Calculated properties

HISS gives interstitial Ta in monoclinic HfO2 in P21/c (net spin 1 μB at charge 0 and 0 μB at charge -1) (remark: such values missed their lab check) a vertical luminescence energy for conduction-band electron capture, initial defect charge 0 of 0.13 eV and a vertical photoionization energy for electron emission from charge state -1 of 1.43 eV.